Q: What does r²SCAN give for Ba₂AlNbO₆ [Fm-3m, No. 225] (remark: without LO-TO splitting)?
A: The ω_max(Γ) is 761 1/cm.

Task: estimate the r²SCAN result for SrGa4O7 [C2/c] (+0.75% uniaxial strain along [010]) (remark: without LO-TO splitting).
Answer: ω_max(Γ) 825 1/cm

Q: What does LDA give for Ba₂Sc₂O₅ [P4/mmm, No. 123] (at 9 GPa) (remark: without LO-TO splitting)?
A: The ω_max(Γ) is 827 1/cm.

Task: estimate the optPBE-vdW result for InGa₅Bi₆ [P3m1, No. 156] (remark: doubtful: differences from other cells or methods may come from unequal k-meshes, smearings or other settings; without LO-TO splitting).
Answer: ω_max(Γ) 165 1/cm